Computed values

Task: estimate the HSE06-D3(BJ)//r2SCAN+rVV10 result for the reaction Hf(NO3)4 → Hf(NO3)3* + NO3* on a-Al2O3 (7.2 OH/nm²) (1.11 nm² of surface per supercell) (remark: r2SCAN+rVV10 missed its lab check on barriers; a lower path may exist; includes a surface proton's move; one patch of a glass that a learned potential made; other bonds change too; the slab has a lower form).
Answer: activation barrier relative to the adsorbed state 1.79 eV

Q: What does r²SCAN give for V_O defect in amorphous In-Ga-Zn oxide, In/Ga/Zn = 3/1/1 (site-averaged) (remark: a learned potential made the glass; not checked against measurements; the RPA puts such levels lower in energy; leaves out sites that trap nothing, so probably too deep for the whole film; some of its traps are shallow in r2SCAN, and may ionise in a larger cell)?
A: The trap depth Ec − Et (0/2+) is -0.49 eV, the EC − ε(+2/0) after any downhill hop in each charge state is -0.67 eV and the thermodynamic +2/0 transition level measured down from the CBM, both charges on a single site is -0.41 eV.

Task: estimate the ωB97M-V//ωB97X-D3(BJ) result for the reaction Al(SiH3)(g) + e⁻ → Al(g) + SiH3⁺(g) + 2e⁻ (remark: not checked against measurements).
Answer: Eth (thermochemical, 0 K) 10.44 eV

Q: What does harmonic transition-state theory on r2SCAN+rVV10//rev-vdW-DF2 give for scission of surface-bound Al(CH2CHCH2)(CH3)2 into surface-bound Al(CH2CHCH2)(CH3) and CH3 on the Al/Co termination of CoAl(110) (remark: the same calculation in rev-vdW-DF2 missed its lab check on barriers; a bond is so stretched that an adsorbate may be little more than its pieces; the path may not begin at the reactant's pose; the slab's lower magnetic state isn't used)?
A: The base-10 logarithm of the forward reaction rate constant in s⁻¹ at 200 °C is 9.7, the base-10 logarithm of the forward reaction rate constant in s⁻¹ at 300 °C is 10.0 and the base-10 logarithm of the forward reaction rate constant in s⁻¹ at 400 °C is 10.3.

Q: What does HSE06 on r2SCAN geometries give for 4H-SiC (P63mc) with Ge on 2.08% of the C sites (1.0×10²¹ cm⁻³) (periodic array of neutral dopants, site beside 4 Si (quasi-cubic), at the undoped r2SCAN lattice, site symmetry 3m, no spin-orbit coupling) (remark: not checked against measurements; another form is close in energy, and other methods may prefer it)?
A: The conduction band velocity normalized to the undoped band's at the level one electron per dopant would reach (corrected for the dopant array's band folding) is 0.98, the conduction-band unfolding weight at the nominal Fermi energy for one electron per impurity is 95 %, the germanium admixture in the conduction band at the level reached if each dopant gave one electron is 1.7 % and the pre-doping CB weight on the replaced atom at EF for 1 e⁻ per dopant is 0.9 %.

Task: estimate the r2SCAN+rVV10 result for SiMe3(NMe2) adsorbed on bare Si0.5Ge0.5(100), with buckled dimers (p(2×2)) (molecularly adsorbed at 0.82 per nm²) (remark: this method missed its lab check; one random arrangement of the alloy).
Answer: adsorbate binding energy Eb (more negative = stronger binding) -1.69 eV

Task: estimate the PBEsol result for polar orthorhombic (Pca21) HfO2 with Ce on 6.25% of the cation sites, with the dopants filling adjacent cation planes in turn, normal to the polar phase's b axis (stress-free, Hf30Ce2O64 cell) (remark: not checked against measurements).
Answer: ε∞ (mean) 5.32

Q: What does r2SCAN on r2SCAN+rVV10 geometries give for a C atom (bonded to H, O and 2 C) of intact adsorbed AlMe2(OiPr) on bare TiN(100) (coverage 0.86 per nm²) (remark: the hole is probably overscreened in this small cell)?
A: The Bader charge on C in the core-hole state, including the charge of the hole is -0.53 e and the Bader electrons gained by the adsorbate upon core-hole creation (overestimates the charge transfer) is 0.44.

Task: estimate the PBEsol result for Zr2Zn [I4/mmm] (r2SCAN structure) (remark: the lattice has imaginary phonons at 295 K in one or more functionals).
Answer: ⟨vF⟩ 3.74 ×10⁵ m/s

Q: What does r²SCAN give for Ti_i in beta-Si3N4 [P6_3/m] (N↑ − N↓ equivalent to 2 μB at q = 0 and 1 μB at q = -1, higher-lying local minimum at q = 0) (remark: one charge is never the lowest (negative U); this method missed its lab check)?
A: The trap level Et − Ev (1-/0) is 2.99 eV and the trap depth Ec − Et (1-/0) is 2.00 eV.

Q: What does PBEsol give for HfO2 in the polar orthorhombic phase (space group Pca2_1, No. 29) with uncompensated V_O on 3.12% of O sites ((111) thin film biaxially strained by -2%, Hf32O62 simulation cell, single-domain state, x_1 along the long axis, x_3 along P measured from fluorite) (remark: not checked against measurements)?
A: The piezoelectric coefficient e33 is -2.00 C/m2, the piezoelectric coefficient e31 is -1.09 C/m2, the piezoelectric coefficient e32 is -1.46 C/m2, the piezoelectric coefficient e15 is -0.09 C/m2 and the piezoelectric coefficient e24 is 0.75 C/m2.

Q: What does RPBE//rev-vdW-DF2 give for Al(CH3)2Br* dissociation to Al(CH3)2* + Br* at the (321) surface of molybdenum (remark: this method puts whole depositions too far uphill)?
A: The surface reaction energy ΔE, each adsorbate in its own cell is -0.95 eV.

Task: estimate the HSE06 (partly with r2SCAN force constants) + T-matrix and Boltzmann transport result for Hf_C in 4H-SiC [P6_3mc] (4H polytype, C(h) site, neutral, Hf relaxed off-site into an interstitial-vacancy-like configuration, defect concentration 1×10²⁰ cm⁻³, directionally averaged) (remark: the same calculation in r2SCAN missed its lab check; from a small supercell, whose images affect the defect strongly).
Answer: lattice thermal conductivity κL at room temperature for a boundary mean free path of 20 nm 21.3 W m⁻¹ K⁻¹, lattice thermal conductivity κL at room temperature for a boundary mean free path of 100 nm 38.5 W m⁻¹ K⁻¹ and lattice thermal conductivity κL at room temperature for a boundary mean free path of 1000 nm 54.8 W m⁻¹ K⁻¹

Q: What does binary-encounter-Bethe (BEB) theory on Hartree-Fock orbitals with an ωB97M-V threshold give for gaseous Sn(iPr)(NMe2) (name: (dimethylamido)(isopropyl)tin) (remark: not checked against measurements)?
A: The Maxwell-averaged electron ionisation rate coefficient ⟨σv⟩ at Te = 2 eV is 1.1e-15 m³/s, the Maxwell-averaged electron ionisation rate coefficient ⟨σv⟩ at Te = 3 eV is 6.4e-15 m³/s, the Maxwell-averaged electron ionisation rate coefficient ⟨σv⟩ at Te = 5 eV is 3.4e-14 m³/s and the Maxwell-averaged electron ionisation rate coefficient ⟨σv⟩ at Te = 10 eV is 1.5e-13 m³/s.

Task: estimate the r2SCAN-D4//ωB97X-D3(BJ) result for the gas-phase electron-impact dissociative ionization e + C2H → CH⁺ + C + 2e (parent molecule: ethynyl radical) (remark: not checked against measurements).
Answer: Eth (thermochemical, 0 K) 18.73 eV

Task: estimate the rev-vdW-DF2 result for the reaction W((CH3)3CN)2(N(CH3)2)* → W((CH3)3CN)2* + N(CH3)2* on Si-terminated tetragonal WSi2(112) (remark: the barrier may be too low, as DFT didn't follow the whole path).
Answer: W-N bond length in the transition state (breaking bond) 2.91 Å, magnitude of the imaginary frequency at the transition state in the rigid-slab approximation 49 cm⁻¹, net QTAIM charge on the adsorbate in the transition state -1.01 e and change in forward activation energy on including zero-point energy -0.06 eV

Task: estimate the RPBE//rev-vdW-DF2 result for SiBrCH3* dissociation to SiCH3* + Br* over the hexagonal MoSi2(10-11) surface with Si termination (remark: the surface itself rearranges; no saddle, as the path falls straight to the products).
Answer: activation energy along the proposed path, from the adsorbed reactant 0.26 eV

Task: estimate the r2SCAN ΔSCF on r2SCAN+rVV10 geometries result for a C atom (in C16H41HfN4; bonded to 2 H, N and C; one of 8 alike) of reacted Hf(NEt2)4 (turned into C16H41HfN4 (with H from the slab, on O)) on α-cristobalite SiO2(101) with 4.9 single silanols per nm² (coverage 0.61 per nm²) (remark: its lab check passed, but had no case like this; other products may be lower).
Answer: carbon 1s ionisation energy referred to the adsorbate-free surface's vacuum level after calibration against a single measured line 290.39 eV

Task: estimate the ωB97M-V//ωB97X-D3(BJ) result for gaseous NiCp2 (name: bis(cyclopentadienyl)nickel) (remark: a structure keeps a stray imaginary mode).
Answer: E(cation, optimized) − E(cation, neutral geometry) -0.35 eV

Q: What does r2SCAN+rVV10 give for Re [P6_3/mmc]?
A: The cohesive energy is 7.96 eV per atom.
In experiments on Re (hexagonal close-packed, P63/mmc), the cohesive energy is 791 kJ/mol (enthalpy of sublimation).

Task: estimate the HSE06-D3(BJ)//r2SCAN+rVV10 result for the reaction Zr* + 4 F* + 4 Zn(C2H5)2(g) → Zr vacancy + Zr(C2H5)4(g) + 4 ZnF(C2H5)(g) at a top Zr atom (originally bonded to 6 F) on β-phase ZrF4(100) (periodic surface cell, 1.54 nm² in area) (remark: r2SCAN+rVV10 missed its lab check on which materials etch).
Answer: overall ΔE per removed atom 8.07 eV

Task: estimate the r²SCAN result for indium-doped wurtzite AlN (8.33% of cation sites) with dopants filling consecutive basal planes in turn (fully relaxed Al44In4N48 supercell) (remark: the same calculation in r2SCAN+rVV10 missed its lab check).
Answer: squared thickness-mode coupling factor k_t² 5.7 %

Task: estimate the r2SCAN+rVV10 result for the reaction HfCp(OMe)3 → C8H13HfO3* + H* (by C-H scission; HfCp(OMe)3 = (cyclopentadienyl)trimethoxohafnium) on pristine Ru(0001) (1.01 nm² of surface per supercell) (remark: crowded by its periodic images).
Answer: atoms-in-molecules (AIM) charge of the reacting Ru atom at the transition state 0.07 e, atoms-in-molecules (AIM) charge of the reacting C atom at the transition state -0.27 e and atoms-in-molecules (AIM) charge of the reacting H atom at the transition state -0.01 e

Task: estimate the r2SCAN ΔSCF result for an In atom (with a share of the trapped electrons; neighbours O at 2.10, 2.18 and 2.29 Å; nearest metal Ga at 2.64 Å; 1.36 Å from the defect) at an O vacancy (charge 0; the missing O was bonded to 1 In, 1 Ga and 1 Zn; nearest metals In at 1.4 Å, Ga at 1.6 Å, Zn at 2.3 Å, Zn at 2.8 Å and Zn at 3.0 Å) in InGaZnO4 in the amorphous state (remark: not checked against measurements; a learned potential made the glass).
Answer: In 3d XPS binding energy shift vs. the mean over In atoms in the defect-free film 0.17 eV